With r²SCAN+rVV10, we obtain for free-standing single layer of 1T-HfSe2 with one adsorbed potassium atom (remark: a shallow level, mostly set by the cell's size; depends on the cell's size; such values missed their lab check) a transition level above valence band (+1/0) of 0.76 eV, a transition level below conduction band (+1/0) of 0.19 eV and a transition level relative to the vacuum level (+1/0) of -5.13 eV. With dielectric-dependent range-separated hybrid r²SCAN, we obtain for a single hydrogen atom adsorbed on a suspended TiS3 monolayer (remark: the same atoms are lower as another defect; such values missed their lab check) a transition level above valence band (0/-1) of 1.13 eV, a transition level below conduction band (0/-1) of 0.37 eV and a transition level relative to the vacuum level (0/-1) of -4.89 eV. With DD-r²SCAN, we obtain for a vanadium atom occupying a tin lattice site in rutile tin dioxide (total magnetic moment 0 μB for q = +1 and 1 μB for q = 0) a transition level above valence band (+1/0) of 1.39 eV and a transition level below conduction band (+1/0) of 2.60 eV. With r²SCAN, we obtain for the Ga_{Al}-Hf_{Al} associate in theta-aluminum oxide (space group C2/m, No. 12) (minimum-energy configuration at every charge state) (remark: its two charges lie on unlike sites or axes; not checked against measurements) a transition level above valence band (+1/-1) of 4.49 eV, a pressure coefficient of the transition level's height above the valence band (+1/-1) of 2 meV/GPa and a pressure coefficient of the transition level's depth below the conduction band (+1/-1) of 43 meV/GPa. With HSE, we obtain for Ta_{i} in InAlP2 (space group P-4m2, No. 115) (remark: a lower state may be missing; spin-orbit coupling matters here, and is left out; less sure for a partly filled d or f shell; a charge may not be stable; this method missed its lab check) a transition level above valence band (+4/+2) of 0.28 eV, a transition level below conduction band (+4/+2) of 1.99 eV, a transition level above valence band (0/-1) of 2.22 eV and a transition level below conduction band (0/-1) of 0.05 eV. Calculations on Pt on Ge's site in diamond-cubic Ge (space group Fd-3m) (in its lowest form at each charge) with HSE (remark: the spin is unsure) yield a transition level above valence band (+1/0) of 0.09 eV, a pressure coefficient of the transition level's height above the valence band (+1/0) of -7 meV/GPa and a pressure coefficient of the transition level's depth below the conduction band (+1/0) of 58 meV/GPa. In experiments on Ge (Fd-3m), the defect level below the conduction band is 0.21 eV (for Pt, electron trap, donor assignment questioned, DLTS). With DD-r²SCAN, we obtain for the Hf_{In}-O_{i} associate in InGaZnO4 (IGZO) (space group P2/m, No. 10) (cations ordered, In site, first shell of 6 O with mean distance 2.19 Å, m_tot = 0 μB at q = +1 and 1 μB at q = 0, metastable (not lowest-energy) state at q = +1) (remark: one charge is never the lowest (negative U)) a transition level above valence band (+1/0) of 2.91 eV and a transition level below conduction band (+1/0) of 1.17 eV. With HSE, we obtain for Al_{i} in alpha-molybdenum(VI) oxide (remark: a lower state may be missing; the host's gap is unsure; this method missed its lab check) a transition level above valence band (+3/+2) of 2.20 eV and a transition level below conduction band (+3/+2) of 1.32 eV. Calculations on the Sn_{In}-Vac_{In} associate in CuAu-type InGaAs2 (chemically ordered alloy, most stable configuration at every charge state) with DD-r²SCAN (remark: the spin is unsure; not checked against measurements) yield a transition level above valence band (0/-1) of 0.21 eV, a pressure coefficient of the transition level's height above the valence band (0/-1) of -29 meV/GPa and a pressure coefficient of the transition level's depth below the conduction band (0/-1) of 128 meV/GPa. With G0W0 from r²SCAN + r²SCAN relaxation energies, we obtain for Si on N's site in Al7BN8 (space group Cm) (an ordered alloy, on the 2a site with 1 B + 3 Al neighbours at a mean 1.83 Å) (remark: the host's gap may be too narrow; not converged with the cell's size; not checked against measurements) a transition level above valence band (0/-1) of 3.47 eV. With HSE, we obtain for interstitial Pt in ScAl7N8 (space group Cm) (an ordered alloy) (remark: a lower state may be missing; not converged with the cell's size; spin-orbit coupling matters here, and is left out; less sure for a partly filled d or f shell; the host's gap may be too narrow; this method missed its lab check) a transition level above valence band (+1/0) of 1.38 eV, a transition level below conduction band (+1/0) of 3.97 eV, a transition level above valence band (0/-2) of 5.03 eV and a transition level below conduction band (0/-2) of 0.32 eV. Calculations on the Si_{Ga}-Si_{Ga} associate in GaP (gallium phosphide) (minimum-energy configuration at every charge state) with r²SCAN (remark: not checked against measurements) yield a transition level above valence band (+1/0) of 1.76 eV, a pressure coefficient of the transition level's height above the valence band (+1/0) of 2 meV/GPa and a pressure coefficient of the transition level's depth below the conduction band (+1/0) of -21 meV/GPa.